DFT results

Q: What does DFT (PBEsol) give for the (11-20) surface of α-AgGaO2 (R-3m) (6.0 Å film)?
A: The surface formation energy is 1.0 J m-2.

Task: estimate the MACE-MPA-0 (machine-learned potential) result for a (11$\bar{2}$0)-oriented surface of distrontium nitride (R$\bar{3}$m) (t$_{film}$ = 9.5 Å).
Answer: surface formation energy 0.6 J m-2

Task: estimate the PET-MAD-S 1.6 (machine-learned potential) result for the (110) surface of B2 TiZn (Pm-3m) (8.8 Å film).
Answer: surface formation energy 2.0 J m-2

Task: estimate the r2SCAN meta-GGA result for a (11$\bar{2}$0)-oriented surface of GaAlBi$_2$ intermetallic (P3m1) (t$_{film}$ = 8.9 Å).
Answer: surface formation energy 0.4 J m-2

Q: What does PW91 give for a (101)-oriented surface of β-elemental tin (t$_{film}$ = 11.3 Å) (remark: doubtful: it includes the strain energy of another functional's geometry)?
A: The surface formation energy is 0.4 J m-2.
As measured, Sn (I41/amd) has a mean surface energy of 0.685 J/m² (at the melting point).

Q: What does DFT-LDA give for a (10$\bar{1}$0)-oriented surface of wurtzite indium monoarsenide (P6$_3$mc) (t$_{film}$ = 7.4 Å) (remark: doubtful: it includes the strain energy of another functional's geometry)?
A: The surface formation energy is 0.5 J m-2.
When InAs (F-43m) is measured, the surface energy is 0.43 J/m² (single crystal, (110) face, indentation).

Q: What does EAM (force field) give for a (101)-oriented surface of Ta$_2$Co intermetallic (I4/mcm) (t$_{film}$ = 3.9 Å)?
A: The surface formation energy is 2.3 J m-2.

Q: What does DFT-LDA give for the (101) surface of KNi2Se2 (I4/mmm) (7.4 Å film) (remark: doubtful: it includes the strain energy of another functional's geometry)?
A: The surface formation energy is 0.6 J m-2.